{"formula": "Cs3EuSb2O6", "sg": "P-3m1", "xc": "DFT (r2SCAN)", "spontaneous magnetization [T]": 0.26}
{"formula": "V₄Mn₃Ru", "sg": "#47", "xc": "DFT (r2SCAN)", "spontaneous magnetization [T]": 0.045, "P(E_F) [%]": 19}
{"formula": "CrNi7", "sg": "P-6m2", "xc": "DFT (r2SCAN)", "spontaneous magnetization [T]": 1.02, "P(E_F) [%]": -49}
{"formula": "(O₂)Zn₂F₅", "sg": "#65", "xc": "DFT (r2SCAN)", "spontaneous magnetization [T]": 0.11, "P(E_F) [%]": 84}
{"formula": "LuTiO₃", "sg": "#9", "xc": "r2SCAN+U", "spontaneous magnetization [T]": 0.064}
{"formula": "SrCa3Ni8", "sg": "R3m", "xc": "DFT (r2SCAN)", "spontaneous magnetization [T]": 0.091, "P(E_F) [%]": -17}
{"formula": "LaHf₂Fe₉", "sg": "#166", "xc": "DFT (r2SCAN)", "spontaneous magnetization [T]": 1.22, "P(E_F) [%]": -46}
{"formula": "Rb₃K₂IrO₆", "sg": "#12", "xc": "DFT (r2SCAN)", "spontaneous magnetization [T]": 0.11, "P(E_F) [%]": 100}
{"formula": "Cs₅P₂I₂", "sg": "#64", "xc": "r2SCAN+rVV10", "spontaneous magnetization [T]": 0.030}
{"formula": "CaEu₂ReO₆", "sg": "#14", "xc": "DFT (r2SCAN)", "spontaneous magnetization [T]": 1.30, "P(E_F) [%]": 100}
{"formula": "RbNpMoO₆", "sg": "#12", "xc": "DFT (r2SCAN)", "spontaneous magnetization [T]": 0.15, "P(E_F) [%]": 79}
{"formula": "Ni3Sn-type UPt₃", "xc": "DFT (r2SCAN)", "spontaneous magnetization [T]": 0.31, "P(E_F) [%]": 77}